DFT results

| formula | symmetry | case | method | calculated E_gap [eV] |
|---|---|---|---|---|
| Ag2VPO6 | C2/m | +2% biaxial strain in the (010) plane, other dimensions held | DFT-HSE06 | 3.37 |